CuNi4Zn5 (P4/mmm) / r2SCAN / phonon-limited resistivity at 300 K 4.8 μΩ cm